When an In atom (neighbours O at 2.09, 2.13, 2.18, 2.18, 2.19 and 2.19 Å; nearest metal Zn at 2.96 Å; 4.18 Å from the defect) at interstitial H (charge 0; as H on metal; nearest metals Zn at 1.7 Å, Zn at 1.8 Å, Ga at 2.6 Å, Ga at 3.3 Å and Zn at 3.3 Å) in InGaZnO4 in a low-density amorphous state at 5.53 g/cm³ is calculated with r2SCAN meta-GGA (remark: a learned potential made the glass; this method's Ga and In couplings were 30 to 70% too small in two measured radicals; the isotropic part lacks core polarization; this form is never the stable one in HSE06), the ¹¹⁵In hyperfine tensor average (Axx + Ayy + Azz)/3 is -85.0 MHz, the smallest-magnitude principal value of the ¹¹⁵In hyperfine tensor is -73.0 MHz, the ¹¹⁵In A-tensor principal value (middle by absolute value) is -89.0 MHz and the largest-magnitude eigenvalue of the In-115 hyperfine matrix is -92.9 MHz.
When RhCl4(H2O)2⁻ (aq) (six-coordinate octahedral, total spin 0) is calculated with B3LYP-D4/C-PCM with 12 explicit outer waters, the mean Rh–Cl bond distance is 2.374 Å, the average Rh–OH₂ bond length is 2.104 Å, the number of H-bonds donated by the solute to the outer waters is 4 and the count of accepted hydrogen bonds from outer-sphere water is 7.
When the reaction Hf* + F* + Hhfac(g) → Hf(hfac)* + HF(g) at a top Hf atom (originally bonded to 5 F and 1 O) on amorphous HfO2 surface with an F coverage of 6.7 nm⁻² (periodic surface cell, 1.19 nm² in area) is calculated with HSE06-D3(BJ)//r2SCAN+rVV10 (remark: not checked against measurements; a state may be metastable; one patch of a glass that a learned potential made; the surface is metastable, as it has a lower form), the reaction energy of the ligand's uptake is -0.47 eV.
We ran RPBE on r2SCAN+rVV10 geometries on one Rh atom on free-standing pristine monolayer GaS (remark: not checked against measurements; may not be converged; a trap on the path costs more to leave) and found that its energy barrier for passing through the monolayer from the landing site is 0.28 eV.
We ran PBEsol (partly with r2SCAN force constants) + T-matrix and Boltzmann transport on interstitial Zn in zinc-blende GaAs [F-43m] (charge +2, no free-carrier scattering, 1e20 defects/cm³) (remark: the same calculation in r2SCAN missed its lab check on dopants that give free carriers; the defect's scattering is probably a little low) and found that its average inverse phonon lifetime due to defects at 0.5 THz is 0.031 ns⁻¹, its average inverse phonon lifetime due to defects at 1 THz is 1.2 ns⁻¹, its average inverse phonon lifetime due to defects at 1.5 THz is 75 ns⁻¹, its average inverse phonon lifetime due to defects at 2 THz is 71 ns⁻¹, its average inverse phonon lifetime due to defects at 3 THz is 45 ns⁻¹ and its average inverse phonon lifetime due to defects at 4 THz is 48 ns⁻¹.
We ran LC-ωPBE-D3(BJ)/SMD//B3LYP-D4 with no outer waters on the aqueous conversion of [VO2(H2PO4)(OH)]⁻ (tetrahedral, singlet, ligand bound by 1 phosphoryl O, protonated at phosphoryl O ×2) to [VO(HPO4)(OH)2]⁻ (square pyramidal, singlet, ligand bound by 2 phosphoryl O, protonated at phosphoryl O) (balanced by liquid water; ligand, in any protonation state: phosphate) (remark: not checked against measurements) and found that its standard ΔG at 25 °C is 13.7 kJ/mol.
We ran ωB97X-D3(BJ) on gaseous AlH(NHMe)⁻ (singlet, anion of: hydrido(methylamido)aluminium) and found that its Al Hirshfeld charge is -0.31 e, its q_Hirshfeld(terminal H on central Al) is -0.28 e and its Hirshfeld charge on the methylamido ligand is -0.41 e.
We ran r2SCAN with HSE06 band edges on a Mg_{Nb} center in B-niobium pentoxide [C2/c] (remark: a further charge may be stable) and found that its highest thermodynamically stable charge state is -1 e and its lowest stable charge state is -3 e.
We ran LAK on r2SCAN geometries on an O atom (bonded to 2 In and 2 Zn at 2.02 to 2.18 Å) in non-crystalline In-Zn oxide of metal composition In:Zn = 1:1 (defect-free, melt-quenched sample 4) (remark: such values missed their lab check; a learned potential made the glass) and found that its ¹⁷O quadrupolar coupling constant C_Q is -2.17 MHz.
We ran r2SCAN on r2SCAN+rVV10 geometries on an As atom (bonded to 3 Co of the surface) of reacted AsH3 (split into As (on Co) and 3 × H (on Co)) on clean Co(0001) (1.19 nm⁻² coverage) (remark: other products may be lower) and found that its ground-state q_Bader(As) is -0.17 e, its Bader charge on As in the core-hole state, including the charge of the hole is -0.48 e and its adsorbate Bader electron gain in the core-hole state (overstates charge transfer) is 1.30.
We ran r2SCAN-D4//ωB97X-D3(BJ) on the Sn(OH)2⁺ + F + 2e⁻ channel in electron ionization of gaseous SnF(OH)2 (remark: not checked against measurements) and found that its Eth (thermochemical, 0 K) is 12.34 eV.
We ran ωB97M-V//r2SCAN+rVV10 on BCl3 on a suspended single layer of WSe2 (undissociated, 0.66 molecules/nm²) (remark: not checked against measurements) and found that its adsorption energy, defined as E(adsorbate/surface) − E(surface) − E(free adsorbate) is -0.45 eV.
When the homogeneous gas-phase protolytic reaction between RhCl(CO)2 and CH3OH producing Rh(CH3O)(CO)2 and HCl is calculated with collision-limit rate theory on ωB97M-V//ωB97X-D3(BJ) (remark: this method missed its lab check on rates; no saddle was found, and the real rate may be far lower), the base-10 logarithm of an upper limit to the limiting high-pressure rate constant k∞ in cm³ molecule⁻¹ s⁻¹ at 100 °C is -21.3, the base-10 logarithm of an upper limit to the limiting high-pressure rate constant k∞ in cm³ molecule⁻¹ s⁻¹ at 200 °C is -18.9, the base-10 logarithm of an upper limit to the limiting high-pressure rate constant k∞ in cm³ molecule⁻¹ s⁻¹ at 300 °C is -17.3 and the base-10 logarithm of an upper limit to the limiting high-pressure rate constant k∞ in cm³ molecule⁻¹ s⁻¹ at 400 °C is -16.2.
When Pca2_1 ZrO2:(La,Y) with 6.25% La and 6.25% Y on the cation sublattice and 3.12% charge-compensating V_O on the O sublattice (fully relaxed, one Zr28La2Y2O62 special quasirandom structure (SQS), single-domain, x_1 along the long axis and x_3 along P, with P referenced to fluorite) is calculated with r2SCAN+rVV10 (remark: not checked against measurements; the polar phase is strongly distorted), the piezoelectric strain coefficient d31 is 13.0 pm/V, the piezoelectric strain coefficient d32 is -8.4 pm/V, the piezoelectric strain coefficient d15 is 5.7 pm/V and the piezoelectric strain coefficient d24 is 25.1 pm/V.
We ran r2SCAN+rVV10 on one Se atom on ML h-BN (freestanding, no defects) (at the landing position) (remark: within the noise) and found that its 2nd highest harmonic normal-mode frequency of the guest with all host atoms fixed is 76 cm-1 and its ω_harm of the guest (3rd highest mode, frozen sheet) is 74 cm-1.
When a C_{i} center in alpha-alumina (M_tot = 1 μ_B at q = +1, M_tot = 0 μ_B at q = 0, metastable state at q = +1) is calculated with r2SCAN meta-GGA (remark: one charge is never the lowest (negative U); such energies were too low in their lab check), the Eem for electron capture at q = +1 (vertical, if radiative) is 2.72 eV, the vertical defect-to-conduction-band transition energy, initial charge 0 is 5.51 eV, the vertical transition energy for radiative hole capture, initial charge state 0 is 1.64 eV and the vertical valence-band-to-defect transition energy, initial charge +1 is 4.44 eV.